Within optB86b-vdW, 2H-MoSeS (P6_3mc, hexagonal) is found to have a net magnetic moment μ of 0.00 μB/atom.
MoAl31Sb8As24 (Cm) was studied in r2SCAN+rVV10, where its net magnetic moment μ equals 0.00 μB/atom.
Within r²SCAN, Ge2 Ni1 Zr1 (P4/nmm, tetragonal) (remark: the magnetic order is undecided) is found to have a net magnetic moment μ of 0.15 μB/atom.
Within LDA, Pt5 Te4 (P2_1/c, monoclinic) is found to have a net magnetic moment μ of 0.00 μB/atom.
Ga2 In1 Ni3 (P6/mmm, hexagonal) was studied in r²SCAN, where its net magnetic moment μ equals 0.00 μB/atom.
Au1 Sn3 Tl2 (Cm, monoclinic) was studied in r²SCAN, where its net magnetic moment μ equals 0.00 μB/atom.
Within r2SCAN+rVV10, anti-bixbyite Mg3P2 is found to have a net magnetic moment μ of 0.00 μB/atom.
Y1 Zn3 (Pnma, orthorhombic) was studied in r²SCAN, where its net magnetic moment μ equals 0.00 μB/atom.